Compound & Space group & System & Method & Remark & Result \\
\hline
GaZnAg & - & thin film exposing the (112̄0) face, thickness t ≈ 9 Å & DFT-r2SCAN & doubtful & average DOS within approximately ±0.2 eV of the Fermi level 0.301 states/eV per atom \\
Sc₄O & Cmce & (110) surface plane, 11.2 Å thick layer & EV93 & - & average DOS within approximately ±0.2 eV of the Fermi level 1.503 states/eV per atom \\
SnPdAuAg & P3m1 & (112̄0) surface plane, 9.2 Å thick layer & TM & - & average DOS within approximately ±0.2 eV of the Fermi level 0.373 states/eV per atom \\
Ga₃La₃Ge & Imm2 & (010) surface plane, 11.1 Å thick layer & DFT-r2SCAN & - & average DOS within approximately ±0.2 eV of the Fermi level 0.723 states/eV per atom \\
TaNbWRu & F-43m & - & WC & doubtful & average DOS within approximately ±0.2 eV of the Fermi level 0.465 states/eV per atom \\
tantalum monoxide & Pm3̄m & (110) surface plane, 15.8 Å thick layer & DFT-PBEsol & - & average DOS within approximately ±0.2 eV of the Fermi level 0.449 states/eV per atom \\
Ti₅Mg & P6̄m2 & (112̄0) surface plane, 5.8 Å thick layer & DFT-PBEsol & - & average DOS within approximately ±0.2 eV of the Fermi level 1.455 states/eV per atom \\
TiIrZn2 & P21/m & (001) surface, 10.0 Å film & DFT-PBEsol & - & average DOS within approximately ±0.2 eV of the Fermi level 0.476 states/eV per atom \\
Al₃Rh & P6₃/mmc & (0001) surface plane, 7.7 Å thick layer & OFR2 & - & average DOS within approximately ±0.2 eV of the Fermi level 0.599 states/eV per atom \\
SnSr₂Sb₂ & P4/mbm & (100) surface plane, 16.4 Å thick layer & r²SCAN+SOC & doubtful & average DOS within approximately ±0.2 eV of the Fermi level 0.266 states/eV per atom \\
TaZrHfS₆ & P312 & - & rVV10 & - & average DOS within approximately ±0.2 eV of the Fermi level 0.426 states/eV per atom; VRH shear modulus G 27.52 GPa; VRH Young's modulus 67.98 GPa; c11 142.5 GPa; c12 30.09 GPa; c13 11.85 GPa \\
Rh3Pt & I4/mmm & (100) surface, 3.8 Å film & DFT-PBEsol & - & average DOS within approximately ±0.2 eV of the Fermi level 2.167 states/eV per atom \\